La4Ni3Au (Pmm2) by DFT (r2SCAN) → formation enthalpy -0.40 eV/atom
LaSe2 (I4/mmm) by r2SCAN+rVV10 → formation enthalpy -1.99 eV/atom
Ni7Ge2Si (I4/mmm) by DFT (r2SCAN) → formation enthalpy -0.25 eV/atom
Ti2Zn3 (I4/mmm) by DFT (r2SCAN) → formation enthalpy -0.25 eV/atom